TiW2Al2 (P4/mbm) | DFT (PBEsol) | V/N 15 Å³/atom
Hf2Sc4CuAu (Pmmm), +3% shear strain between [010] and [001] | DFT (PBEsol) | electronic DOS in a window of about ±0.2 eV centered on the Fermi energy 1.030 states/eV per atom | E_strain 3.559 meV/atom | shear stress τ 1.864 GPa
C4H8N2S2 (C2/c) | hybrid DFT (HSE06) | computed band gap 4.8 eV
YLuAg4O8 (I-4) | SevenNet-l3i5 (machine-learned potential) | formation energy from the elements -1.3 eV per atom
trigonal BaFeS₂O₈ (P3̄m1, No. 164), uniaxially strained by -0.75% along [0001] | r2SCAN0 | maximum atom-resolved spin moment 3.676 Bohr magnetons
tetragonal CsAgF₃ (I4/mcm, No. 140) | DFT (PBEsol) | formation energy from the elements -1.9 eV per atom
trigonal Pb₃Cu₂Zn₂P₄ (P3̄m1, No. 164) | hybrid DFT (HSE06) | computed band gap 0.0 eV
triclinic H₃Se₂ (P1, No. 1), 1 GPa | HSE06+BSE | binding energy E_bind of the lowest momentum-direct exciton 1.328 eV | E_opt (first bright exciton) 3.305 eV